Simulation summary

half-Heusler TaFeSb (F-43m, No. 216) by r²SCAN, quasi-harmonic to first order => average linear CTE at room temperature (r2SCAN) 6.3 10⁻⁶/K, mean αL (r²SCAN, 300–1000 K) 6.7 10⁻⁶/K, r2SCAN Grüneisen parameter γ at room temperature 1.62
TmRh3B2 (P6/mmm, No. 191) by r²SCAN, quasi-harmonic to first order => average linear CTE at room temperature (r2SCAN) 10.1 10⁻⁶/K, mean αL (r²SCAN, 300–1000 K) 11.1 10⁻⁶/K, r2SCAN Grüneisen parameter γ at room temperature 2.42, r2SCAN thermal pressure coefficient at room temperature 6.79 MPa/K